First-principles data

Q: What does r2SCAN give for ErPdCu$_{4}$ (F$\bar{4}$3m, no. 216) (remark: doubtful: the cells may be in different spin or electronic states, so their differences needn't come from the stated change)?
A: The DOS within ~0.4 eV of E$_{F}$ is 1.090 states/eV per atom, the DOS spin polarization near E$_{F}$ is -58.16 % and the largest local magnetic moment (spin contribution) is 2.785 μ_B.

Q: What does rMS-RPBEl give for Br substituting for S in ZrPS (C2/m) (1 in 10)?
A: The DOS within ~0.4 eV of E$_{F}$ is 0.150 states/eV per atom.

Q: What does r2SCAN give for IrRh5Co8 (C2)?
A: The DOS within ~0.4 eV of E$_{F}$ is 1.009 states/eV per atom, the DOS spin polarization near E$_{F}$ is -38.21 % and the largest local magnetic moment (spin contribution) is 2.169 μ_B.

Q: What does r2SCAN give for In4Bi3SbO8 (R-3m) (remark: doubtful)?
A: The DOS within ~0.4 eV of E$_{F}$ is 0.169 states/eV per atom.

Task: estimate the LDA result for Ti$_{2}$Al (Pnma, no. 62).
Answer: DOS within ~0.4 eV of E$_{F}$ 1.063 states/eV per atom

Task: estimate the TM result for a neutral tellurium interstitial in La$_{5}$Zn$_{2}$Te (I4/mcm, no. 140) (calculated in a cell of 32 atoms).
Answer: DOS within ~0.4 eV of E$_{F}$ 1.037 states/eV per atom

Q: What does optB88-vdW give for Sb substituting for Sn in CuSn2 (Fm-3m) (1 in 16) (remark: doubtful)?
A: The DOS within ~0.4 eV of E$_{F}$ is 0.465 states/eV per atom.

Q: What does r2SCAN give for a neutral Ge vacancy (next to 5 Mo and 5 W) in W5Mo5Ge6 (P1) (32-atom cell)?
A: The DOS within ~0.4 eV of E$_{F}$ is 0.554 states/eV per atom.

Task: estimate the MS-B86bl result for Ca3WN3 (P63/m).
Answer: DOS within ~0.4 eV of E$_{F}$ 0.366 states/eV per atom

Q: What does r2SCAN give for FeCoNi2 (Pm)?
A: The DOS within ~0.4 eV of E$_{F}$ is 0.808 states/eV per atom, the DOS spin polarization near E$_{F}$ is -63.51 % and the largest local magnetic moment (spin contribution) is 3.000 μ_B.

Q: What does rev-vdW-DF2 give for Ru substituting for Nb (next to 2 Au and 12 Nb) in Nb3Au2 (I4/mmm) (1 in 15)?
A: The DOS within ~0.4 eV of E$_{F}$ is 0.651 states/eV per atom.

Q: What does PBEsol give for Si substituting for Al (4-fold site) in In4Al2N5As (Cm) (1 in 6)?
A: The DOS within ~0.4 eV of E$_{F}$ is 0.133 states/eV per atom.

Task: estimate the HSE06 result for a freestanding sheet of Nb$_{2}$CSe$_{2}$.
Answer: DOS within ~0.4 eV of E$_{F}$ 0.181 states/eV per atom

Task: estimate the AM05 result for tungsten at the tantalum position (15-fold site) in Ta$_{4}$Cr$_{3}$ (Cmmm, no. 65) (on 1 of 16 sublattice sites).
Answer: DOS within ~0.4 eV of E$_{F}$ 0.875 states/eV per atom

Q: What does r2SCAN+rVV10 give for Ni2Ge (P63/mmc)?
A: The DOS within ~0.4 eV of E$_{F}$ is 0.550 states/eV per atom.

Task: estimate the BEEF-vdW result for Mn$_{2}$Co$_{3}$CuNi$_{2}$ (Fmmm, no. 69).
Answer: DOS within ~0.4 eV of E$_{F}$ 1.216 states/eV per atom, DOS spin polarization near E$_{F}$ -32.31 % and largest local magnetic moment (spin contribution) 3.241 μ_B